DFT results

At the ωB97M-V without VV10//ωB97X-D3(BJ) level, gaseous RuCl2 (name: ruthenium dichloride) (remark: not checked against measurements) shows a mean static electronic polarizability of 9.79 Å³.
At the ωB97M-V without VV10//ωB97X-D3(BJ) level, gaseous FeCl(CO)2 (name: dicarbonylchloroiron) (remark: not checked against measurements; a ground state's spin is unsure) shows a mean static electronic polarizability of 11.7 Å³.
At the ωB97M-V without VV10//ωB97X-D3(BJ) level, gaseous MoMeCl3 (name: trichloro(methyl)molybdenum) (remark: not checked against measurements) shows a mean static electronic polarizability of 15.0 Å³.
At the ωB97M-V without VV10//ωB97X-D3(BJ) level, gaseous NClBr (name: bromochloronitrogen) (remark: not checked against measurements) shows a mean static electronic polarizability of 7.21 Å³.
According to ωB97M-V without VV10//ωB97X-D3(BJ), gaseous Sc(SiMe3)Cl2 (name: dichloro(trimethylsilyl)scandium) (remark: not checked against measurements) has a mean static electronic polarizability of 20.4 Å³.
According to ωB97M-V without VV10//ωB97X-D3(BJ), gaseous LaCl2(NHMe) (name: dichloro(methylamido)lanthanum) (remark: not checked against measurements) has a mean static electronic polarizability of 14.3 Å³.
According to ωB97M-V without VV10//ωB97X-D3(BJ), gaseous MoCl5(AsH3) (name: (arsine)pentachloromolybdenum) (remark: not checked against measurements) has a mean static electronic polarizability of 23.5 Å³.
At the ωB97M-V without VV10//ωB97X-D3(BJ) level, gaseous SrS (name: strontium monosulfide) (remark: not checked against measurements) shows a mean static electronic polarizability of 13.5 Å³.
At the ωB97M-V without VV10//ωB97X-D3(BJ) level, gaseous MoOFCl (name: chlorofluorooxomolybdenum) (remark: not checked against measurements) shows a mean static electronic polarizability of 7.98 Å³.
According to ωB97M-V without VV10//ωB97X-D3(BJ), gaseous Sb(SH)3 (name: tris(sulfanyl)antimony) (remark: not checked against measurements) has a mean static electronic polarizability of 16.4 Å³.
According to ωB97M-V without VV10//ωB97X-D3(BJ), gaseous TeO3 (name: tellurium trioxide) (remark: not checked against measurements) has a mean static electronic polarizability of 6.81 Å³.
At the ωB97M-V without VV10//ωB97X-D3(BJ) level, gaseous FeOCl2 (name: dichlorooxoiron) (remark: not checked against measurements) shows a mean static electronic polarizability of 9.82 Å³.
According to ωB97M-V without VV10//ωB97X-D3(BJ), gaseous AlH2(NCO) (name: dihydrido(isocyanato)aluminium) (remark: not checked against measurements) has a mean static electronic polarizability of 7.27 Å³.
At the ωB97M-V without VV10//ωB97X-D3(BJ) level, gaseous GeH2(SiH3) (name: dihydrido(silyl)germanium) (remark: not checked against measurements) shows a mean static electronic polarizability of 10.2 Å³.
According to ωB97M-V without VV10//ωB97X-D3(BJ), gaseous WO(OH) (name: hydroxooxotungsten) (remark: not checked against measurements) has a mean static electronic polarizability of 7.64 Å³.
At the ωB97M-V without VV10//ωB97X-D3(BJ) level, gaseous SiI(OMe)3 (name: iodotrimethoxysilane) (remark: not checked against measurements) shows a mean static electronic polarizability of 15.7 Å³.
At the ωB97M-V without VV10//ωB97X-D3(BJ) level, gaseous W(C6H6)(CO)2 (name: (benzene)dicarbonyltungsten) (remark: not checked against measurements) shows a mean static electronic polarizability of 21.1 Å³.
At the ωB97M-V without VV10//ωB97X-D3(BJ) level, gaseous HfH2 (name: hafnium dihydride) (remark: not checked against measurements; spin-contaminated) shows a mean static electronic polarizability of 10.9 Å³.
At the ωB97M-V without VV10//ωB97X-D3(BJ) level, gaseous HCOF (name: formyl fluoride) (remark: not checked against measurements) shows a mean static electronic polarizability of 2.71 Å³.
At the ωB97M-V without VV10//ωB97X-D3(BJ) level, gaseous RhCp(CO)(PH3) (name: carbonyl(cyclopentadienyl)(phosphine)rhodium) (remark: not checked against measurements) shows a mean static electronic polarizability of 19.4 Å³.
At the ωB97M-V without VV10//ωB97X-D3(BJ) level, gaseous HfF4(SMe2) (name: (dimethyl sulfide)tetrafluorohafnium) (remark: not checked against measurements) shows a mean static electronic polarizability of 12.2 Å³.
According to ωB97M-V without VV10//ωB97X-D3(BJ), gaseous AlF3 (name: aluminium trifluoride) (remark: not checked against measurements) has a mean static electronic polarizability of 3.11 Å³.
According to ωB97M-V without VV10//ωB97X-D3(BJ), gaseous Mo(NtBu)2Br2 (name: dibromobis(tert-butylimido)molybdenum) (remark: not checked against measurements) has a mean static electronic polarizability of 30.8 Å³.
According to ωB97M-V without VV10//ωB97X-D3(BJ), gaseous ZrO2 (name: zirconium dioxide) (remark: not checked against measurements) has a mean static electronic polarizability of 5.88 Å³.
At the ωB97M-V without VV10//ωB97X-D3(BJ) level, gaseous CI3 (name: triiodomethyl radical) (remark: not checked against measurements) shows a mean static electronic polarizability of 17.4 Å³.
At the ωB97M-V without VV10//ωB97X-D3(BJ) level, gaseous C(OH)2 (name: dihydroxocarbon) (remark: not checked against measurements) shows a mean static electronic polarizability of 3.77 Å³.
According to ωB97M-V without VV10//ωB97X-D3(BJ), gaseous WF2(OH) (name: difluoro(hydroxo)tungsten) (remark: not checked against measurements; a ground state's spin is unsure) has a mean static electronic polarizability of 6.68 Å³.
According to ωB97M-V without VV10//ωB97X-D3(BJ), gaseous NbH5 (name: niobium pentahydride) (remark: not checked against measurements) has a mean static electronic polarizability of 7.66 Å³.
According to ωB97M-V without VV10//ωB97X-D3(BJ), gaseous RhF5 (name: rhodium pentafluoride) (remark: not checked against measurements) has a mean static electronic polarizability of 7.38 Å³.
According to ωB97M-V without VV10//ωB97X-D3(BJ), gaseous SiH3(NC4H8) (name: (pyrrolidino)silane) (remark: not checked against measurements) has a mean static electronic polarizability of 12.4 Å³.
According to ωB97M-V without VV10//ωB97X-D3(BJ), gaseous PO2H (name: hydridodioxophosphorus) (remark: not checked against measurements) has a mean static electronic polarizability of 4.17 Å³.
According to ωB97M-V without VV10//ωB97X-D3(BJ), gaseous RhMeCl2 (name: dichloro(methyl)rhodium) (remark: not checked against measurements; a ground state's spin is unsure) has a mean static electronic polarizability of 12.5 Å³.